Computed values

single zirconium adatom at a close-packed step of Al(100) / r2SCAN+rVV10 (remark: this method missed its lab check on barriers; the adatom is metastable, as it's lower once it enters or rearranges the surface; it may sink or react before it hops) / hop barrier for an adatom attached at the step's foot, moving along the step 0.225 eV / energy barrier for an adatom at the upper step edge to hop down to the lower terrace 1.755 eV / descent saddle-point energy for the exchange mechanism, relative to the upper-edge adsorption site 0.136 eV
a single Nb adatom at a B step (with a triangular microfacet) of Cu(111) / RPBE (remark: the same calculation in r2SCAN+rVV10 missed its lab check on barriers; the adatom is metastable, as it's lower once it enters or rearranges the surface; functionals disagree on its spin) / hop barrier for an adatom attached at the step's foot, moving along the step 0.193 eV / energy barrier for an adatom at the upper step edge to hop down to the lower terrace 0.804 eV / descent saddle-point energy for the exchange mechanism, relative to the upper-edge adsorption site 0.007 eV
isolated Sb adatom at the B-type step (triangular microfacet) on Ti(0001) / PBEsol (remark: the same calculation in r2SCAN+rVV10 missed its lab check on barriers) / hop barrier for an adatom attached at the step's foot, moving along the step 0.194 eV / energy barrier for an adatom at the upper step edge to hop down to the lower terrace 0.747 eV / descent saddle-point energy for the exchange mechanism, relative to the upper-edge adsorption site 0.006 eV
isolated Pd adatom at the A step of stepped Zn(0001) (square microfacet) / r2SCAN+rVV10 (remark: this method missed its lab check on barriers; a lower route may have been missed; the adatom is metastable, as it's lower once it enters or rearranges the surface) / hop barrier for an adatom attached at the step's foot, moving along the step 0.236 eV